First-principles data

WC run on orthorhombic TaNb2Mo3 (010) (space group No. 38), 4.8 Å thick film finished: electronic density of states near the Fermi level (within about 0.2 eV) = 0.923 states/eV per atom
HISS+SOC run on orthorhombic Zr2MoSi6 (001) (space group No. 21), 20.0 Å thick film finished: electronic density of states near the Fermi level (within about 0.2 eV) = 0.264 states/eV per atom
DFT (PBEsol) run on rhombohedral Ni2CuGe4 (0001) (space group No. 166), 16.2 Å thick film finished: electronic density of states near the Fermi level (within about 0.2 eV) = 0.439 states/eV per atom
DFT-LDA run on tetragonal TaPt (space group No. 123) finished: electronic density of states near the Fermi level (within about 0.2 eV) = 0.563 states/eV per atom, mean Fermi speed = 6.432 10⁵ m/s
r2SCAN meta-GGA run on trigonal HfV3In2C2 (space group No. 156) finished: electronic density of states near the Fermi level (within about 0.2 eV) = 0.644 states/eV per atom
WC run on AlSb (space group Cm), (010) surface, 4.8 Å film (remark: doubtful) finished: electronic density of states near the Fermi level (within about 0.2 eV) = 0.340 states/eV per atom
r2SCAN meta-GGA run on tetragonal MgCu4P2 (001) (space group No. 136), 7.4 Å thick film finished: electronic density of states near the Fermi level (within about 0.2 eV) = 0.359 states/eV per atom
WC run on cubic RuFeRhGa (space group No. 216) finished: electronic density of states near the Fermi level (within about 0.2 eV) = 0.513 states/eV per atom, mean Fermi speed = 3.492 10⁵ m/s, spin polarization near EF = 76.30 %, max. atomic spin moment ms = 3.038 μB